* Ba₈IrPt₂In [No. 10]: r²SCAN μ_0M_s 0.008 T, spin polarization at the Fermi level -11 %